First-principles data

With rev-vdW-DF2, we obtain for the formation of SiH₃* and H* from SiH₄* on the Co/Si-terminated CoSi(100) slab with Cl preadsorbed at an areal density of 8.5 nm⁻² (lateral cell area: 1.17 nm²) (remark: this method missed its lab check on clean surfaces' barriers; the surface itself rearranges) an intrinsic activation energy of the surface step, from the adsorbed reactant of 0.84 eV, an activation energy of the reverse reaction from the separately adsorbed products of 0.69 eV and an energy of the activated complex relative to the reactant in the gas phase of 0.64 eV. With r²SCAN+rVV10, we obtain for halite-type AlN with scandium replacing 25% of the host cations (unstressed, disorder represented by a single Al₃₆Sc₁₂N₄₈ quasirandom cell) a mean Al charge state from Bader partitioning, positive for electron loss of 2.53 e, a mean Sc charge state from Bader partitioning, positive for electron loss of 1.89 e and a mean N charge state from Bader partitioning, positive for electron loss of -2.37 e. With r²SCAN-D4//ωB97X-D3(BJ), we obtain for gaseous B(vinyl)3 (name: trivinylborane) (remark: not checked against measurements) an IE_v of 9.29 eV, an adiabatic IE of 8.61 eV, an EA (vertical) of 0.76 eV, an adiabatic electron affinity of 1.00 eV and an E(neutral) − E(anion) at the anion's equilibrium geometry of 0.99 eV. With r²SCAN+rVV10, we obtain for B1 MgO with 4 substitutional Be on the Mg sublattice per 16-formula-unit supercell (disorder represented by one quasirandom cell (P1), (111) film with both in-plane strains at +1%) (remark: not checked against measurements; for one orientation of the dopants) an average bond length at the Be sites of 1.593 Å, a shortest Be–X bond (X = any bonded atom) of 1.546 Å, an effective co-ordination number of beryllium of 2.9, a maximum Be displacement from the ideal position of 1.00 Å, an average bond length at the Mg sites of 2.089 Å and a shortest Mg–X bond (X = any bonded atom) of 1.972 Å. Calculations on PH3 adsorbed on bare rutile SnO2(110) (coverage 0.78 per nm², intact) with r²SCAN+rVV10 (remark: electrons probably enter the slab's conduction band, so it's sensitive to the cell and method; a lower structure may have been missed) yield an adsorbate net charge from Bader analysis of 1.58 e and a vacuum level shift ΔE_vac due to adsorption of -2.09 eV. Calculations on Ni(CO)4 adsorbed on Ni/Si-terminated NiSi(010) (axes b < a < c) with rev-vdW-DF2 (remark: this method missed its lab check) yield a binding energy to the surface (negative if bound) of -1.56 eV and a formation energy referenced to solid Ni and gas-phase CH₄, H₂O and H₂ of 6.59 eV. With r²SCAN+rVV10, we obtain for the reaction I* + H* → HI(g) (recombinative desorption) at neighbouring atoms of two dimers in one row (Si-I and Si-H) on Si(001)-(2×1) with no spectator adsorbates around the reaction site (lateral cell area of 2.36 nm²) (remark: this method missed its lab check on barriers; a bare dimer is flat rather than buckled in some state; no saddle was found; the reference surface relaxed to a lower form) an E_a of 2.89 eV. With scalar-relativistic r²SCAN, we obtain for a neutral In atom interacting with a neutral Sn atom in vacuum (lowest-energy electronic solution found, interaction potential in units of the bare nucleus–nucleus Coulomb energy) (remark: not checked against measurements) a Coulomb screening factor for atoms 0.35 Å apart of 0.0910, a Coulomb screening factor for atoms 0.4 Å apart of 0.0722, a Coulomb screening factor for atoms 0.45 Å apart of 0.0590, a Coulomb screening factor for atoms 0.5 Å apart of 0.0489, a Coulomb screening factor for atoms 0.6 Å apart of 0.0334 and a Coulomb screening factor for atoms 0.7 Å apart of 0.0225. Calculations on H at an interstitial site (Hᵢ) in α-trisilicon tetranitride (each chemical potential set to the energy per atom of the pure element) with r²SCAN with HSE06 band edges (remark: a lower state may be missing; not checked against measurements) yield an E_form (E_F at midgap) of 1.09 eV and a favoured charge state with the Fermi energy at the middle of the band gap of 1 e. Calculations on a Zn atom (bonded to 4 O; 3.77 Å from the defect) at an O vacancy (charge 0; the missing O was bonded to 1 In and 3 Ga; nearest metals In at 1.8 Å, Ga at 2.0 Å, Ga at 2.3 Å, Ga at 2.3 Å and Zn at 3.5 Å) in amorphous In-Ga-Zn oxide (In:Ga:Zn = 2:3:1) with r²SCAN (remark: such values missed their lab check; a learned potential made the glass) yield a ⁶⁷Zn quadrupolar coupling constant C_Q of -27.7 MHz and a quadrupolar asymmetry parameter η_Q of 0.10. Calculations on adsorbed Al(CH₃)I₂ on Mo(111) with detailed balance with unit sticking on rev-vdW-DF2 (remark: this method missed its lab check on binding energies) yield a log10 of the thermal desorption rate constant k_des in s⁻¹ at 200 °C of -24.1, a log10 of the thermal desorption rate constant k_des in s⁻¹ at 300 °C of -16.8 and a log10 of the thermal desorption rate constant k_des in s⁻¹ at 400 °C of -11.6. With PBEsol ΔSCF on r²SCAN+rVV10 geometries, we obtain for a surface Ti atom (bonded to 5 N, and to Si of the adsorbate; level with the adsorbate-free surface's top heavy atom) beside the adsorbed product of the step SiMe2(NMe2)2 → SiMe2(NMe2)* + NMe2* on clean TiN(100) surface (areal coverage of 0.86 per square nanometer) (remark: its lab check passed, but had no case like this; the product may have lower forms) a Ti 2p3/2 binding energy shift relative to the substrate peak of -0.05 eV. With PBE0-D3(BJ)//ωB97X-D3(BJ), we obtain for gaseous AlH (name: aluminium monohydride) (remark: not checked against measurements; more diffuse functions might bind the anion more) an adiabatic electron affinity of 0.33 eV and an E(neutral) − E(anion) at the anion's equilibrium geometry of 0.32 eV. Calculations on gaseous TiH (name: titanium monohydride) with ωB97M-V//ωB97X-D3(BJ) (remark: not checked against measurements) yield an IE_v of 6.52 eV, an adiabatic IE of 6.50 eV, an EA (vertical) of 0.65 eV, an adiabatic electron affinity of 0.67 eV and an E(neutral) − E(anion) at the anion's equilibrium geometry of 0.71 eV. Calculations on the gas-phase dissociation MoOCl(NMe2)⁻ → MoCl(NMe2) + O⁻ with ωB97M-V//ωB97X-D3(BJ) (remark: not checked against measurements) yield a ΔE of dissociation at 0 K of 6.42 eV. With transition-state theory on r²SCAN+rVV10, we obtain for the reaction P=O + H2O → P(OH)-OH of one molecule with one P=O bond in glassy phosphosilicate network of composition Si₃₂P₄O₇₄ with 0.125 P atoms per Si (at a 1.45 Å bond chosen as representative, where the P under attack has four O neighbors at 1.45, 1.57, 1.57 and 1.58 Å and the O of the double bond is bonded to 1 P) (remark: not checked against measurements; the glass is a bond-switching model; no tunnelling or back reaction) a common logarithm of the preexponential factor A in s⁻¹ (T = 25 °C, zero-point contribution included) of 14.1, a log10(k/s⁻¹) at 400 °C, with the molecule already next to the bond of 1.2, a log10 of the number of reactions per bond per second at 400 °C when equilibrated with the gas at 1 bar of -3.0, a common logarithm of the preexponential factor A in s⁻¹ (T = 400 °C, zero-point contribution included) of 13.1, a log10(k/s⁻¹) at 900 °C, with the molecule already next to the bond of 5.9 and a log10 of the number of reactions per bond per second at 900 °C when equilibrated with the gas at 1 bar of 0.6. With scalar-relativistic Hartree-Fock, we obtain for a neutral Sc atom interacting with a neutral Pb atom in vacuum (zero of energy at infinitely separated atoms, lowest electronic state obtained) (remark: not checked against measurements) a V(r = 0.3 Å) of 9741.4 eV, a V(r = 0.35 Å) of 6546.5 eV, a V(r = 0.4 Å) of 4505.1 eV, a V(r = 0.45 Å) of 3191.3 eV, a V(r = 0.5 Å) of 2331.3 eV and a V(r = 0.6 Å) of 1320.7 eV. With DD-RSH-CAM, we obtain for Ru at an interstitial site (Ruᵢ) in sphalerite zinc monoselenide (remark: a lower state may be missing; less sure for a partly filled d or f shell; this method missed its lab check) an E(2+/+) - E_VBM of 1.11 eV, an E_CBM - E(2+/+) of 1.97 eV, an E(+/0) - E_VBM of 1.88 eV and a donor ionization energy (+/0) of 1.20 eV. With CCSD(T)//ωB97X-D3(BJ), we obtain for the gas-phase dissociation GeHEt → GeEt + H (remark: not checked against measurements) a bond cleavage energy at 0 K of 2.93 eV. With PBEsol, we obtain for tetragonal (P42/nmc) Hf0.5Zr0.5O2 with Ce on 37.5% of the cation sites (stress-free, one quasi-random Ce12Hf10Zr10O64 cell) (remark: not checked against measurements) a ⟨ε_∞⟩ of 6.38. With r²SCAN+rVV10, we obtain for one Pd atom on a substrate-free 1T-HfS₂ single layer with an isolated S vacancy in the upper atomic plane of S (at the saddle point for penetration through the sheet) an out-of-plane position relative to the sheet center plane of -0.19 Å, a Bader charge of Pd of -0.28 e, a shortest Pd–S interatomic distance of 2.44 Å, a shortest Pd–Hf interatomic distance of 2.56 Å and a sheet deformation energy of 0.66 eV. With ωB97M-V//ωB97X-D3(BJ), we obtain for the F⁻ + PtF₂⁺ ion-pair channel of gas-phase PtF₃ under electron impact (remark: not checked against measurements) a minimum energy thermochemically required for the reaction at 0 K of 10.32 eV. Calculations on a C atom (in C6H19HfN4; bonded to 3 H and C; one of 2 alike) of the adsorbed product of the step O-Hf(NEtMe)3* + N2H4 → O-Hf(NEtMe)2(NHNH2)* + HNEtMe (earlier: Hf(NEtMe)4 binds at O-H and loses NEtMe as HNEtMe) on α-cristobalite SiO2(101) with 4.9 single silanols per nm² (coverage 0.61 per nm²) with r²SCAN ΔSCF on r²SCAN+rVV10 geometries (remark: not checked against measurements; the product may have lower forms) yield a C 1s binding energy shift relative to C bonded to 3 H and one C in gas-phase Hf(NEtMe)4 of -0.17 eV, an initial-state part of the C 1s shift (relative to C bonded to 3 H and C in gaseous Hf(NEtMe)4) of 0.43 eV and a final-state (screening) part of the C 1s shift (relative to C bonded to 3 H and C in gaseous Hf(NEtMe)4) of -0.60 eV. Calculations on the reaction Si-O + HBr → Si-Br + H-O of one molecule with one Si-O bond in organosilicate glass (SiCOH) with CH2 as a quarter of its bridges (modelled as Si32C16O48H32) (at one 1.62 Å bond picked as typical, with the attacked Si bonded to 4 O, and the leaving O to 2 Si at an angle of 136° to the bond, with the molecule beside it, before it reacts) with r²SCAN+rVV10 (remark: the glass is a bond-switching model) yield a net atomic charge on the attacked Si (Bader) of 3.26 e, an atoms-in-molecules (AIM) net charge of the leaving oxygen of -1.64 e, a QTAIM charge of the molecule's Br atom of -0.28 e and a q_Bader(transferred H) of 0.26 e. With DD-PBE0, we obtain for interstitial O in amorphous In-Ga-O with an In/Ga atomic ratio of 2/1 (peroxide configuration when the defect charge is 0, one O coordinated by two Ga (1.96, 2.23 Å), the other by Ga (1.96 Å) and In (2.28 Å)) (remark: a learned potential made the glass; not checked against measurements, and a related check on crystals missed; a single hole may be bound too weakly; one site in one model) an effective two-electron correlation energy (U_eff) of -0.52 eV. Calculations on the F-for-O substitution in amorphous Ga-Zn oxide with 2 Ga to every 1 Zn (at an O site with original Ga–O bonds of 1.85 and 2.03 Å and Zn–O bonds of 2.12 and 2.15 Å, E_F at the CBM, referenced to ½F₂ and ½O₂) with HSE06 (remark: a learned potential made the glass; not checked against measurements; one site in one model; includes a lasting rearrangement of the glass) yield a formation energy in charge state -1 of 0.56 eV. Calculations on benzotriazole adsorbed on fluorinated monoclinic HfO2(-111), with 18.3 F per nm² (molecular adsorption, coverage 0.76 nm⁻²) with r²SCAN+rVV10 (remark: the surface is metastable, as it has a lower form; a bond of the surface opens) yield a slab deformation energy of 1.57 eV, an adsorbate distortion energy of 0.09 eV, a ΔE_int of the deformed adsorbate and slab of -3.38 eV and a nonlocal dispersion contribution to the adsorption energy of -0.55 eV. Calculations on monolayer MoS₂ with F_S substitutions at a density of 2.9 nm⁻² (A = 1.40 nm² per surface cell) with rev-vdW-DF2//r²SCAN+rVV10 yield a vacuum level shift relative to the unmodified surface, referenced to the electrostatic potential deep in the slab of 0.12 eV. Calculations on the gas-phase reaction GeMe2F2 → GeMe2F + F with a collision-limit estimate on CCSD(T)//PBE0-D3(BJ) (remark: not checked against measurements) yield an upper limit of log10 k∞ (k∞ in s⁻¹) at 200 °C of -44.2, an upper limit of log10 k∞ (k∞ in s⁻¹) at 300 °C of -33.4 and an upper limit of log10 k∞ (k∞ in s⁻¹) at 400 °C of -25.8. Calculations on the polar Pca2₁ phase of HfO₂ with 6.25 cat.% Nb and N on 3.12% of anion sites (fully relaxed, one Hf₃₀Nb₂O₆₂N₂ SQS, uniform switching through the tetragonal P4_2/nmc structure) with PBEsol (remark: the same calculation in r2SCAN+rVV10 missed its lab check; the tetragonal structure is distorted; real films switch at far lower fields) yield a theoretical intrinsic coercivity from the steepest slope of the polarization-reversal path, forward of 17.4 MV/cm and an E_c,int from the path's maximum slope, backward direction of 19.6 MV/cm. Calculations on the ligand transfer F* + Si(CH3)3(NMe2) → NMe2* + SiF(CH3)3, which hands NMe2 to a top In atom (originally bonded to 3 O and 3 F) on fluorinated bixbyite In2O3(111), with 3.4 F per nm² (1.78 nm² cell) with rev-vdW-DF2//r²SCAN+rVV10 (remark: not checked against measurements; includes a rearrangement after desorption; the product has a lower form) yield an E_des(product) of -0.25 eV. Calculations on the reaction Si-N + H2O → Si-OH + H-N of one molecule with one Si-N bond in amorphous SiN:H network in which H makes up 20% of the atoms (Si₄₄N₆₂H₂₆ cell) (at one 1.79 Å bond picked for a low transition state and for a low product, with the attacked Si bonded to 1 H and 3 N, and the leaving N to 1 H and 2 Si at angles of 109° and 136° to the bond) with r²SCAN+rVV10 (remark: not checked against measurements; the glass is a bond-switching model; includes a lasting rearrangement of the glass) yield a relative energy ΔE of the reactant complex (free gas + empty glass = 0) of -0.73 eV.